Formula & Symmetry & Functional & Remark & Energy of mixing from GeTiO4 and SnTiO4 in the Pmmm structure [meV/atom] \\
\hline
ordered Sn$_{0.5}$Ge$_{0.5}$TiO$_4$ & Pmmm, no. 47 & GGA-PBEsol & doubtful: the cell and its end members may not have kept one structure & 14.72 \\